First-principles data

When *BHOH → *BOH + *H over Mo(321) is calculated with rev-vdW-DF2, the boron-hydrogen distance in the activated complex (bond being broken) is 1.75 Å, the abs(ν_imag) at the TS, rigid slab is 567 cm-1, the net charge on the adsorbate at the saddle point (Bader partitioning) is -0.85 e and the ZPVE correction to the forward barrier height is -0.09 eV.

We ran rev-vdW-DF2 on *BHOH → *BOH + *H over Ru(0001) and found that its boron-hydrogen distance in the activated complex (bond being broken) is 1.82 Å, its abs(ν_imag) at the TS, rigid slab is 198 cm-1, its net charge on the adsorbate at the saddle point (Bader partitioning) is -0.01 e and its ZPVE correction to the forward barrier height is -0.04 eV.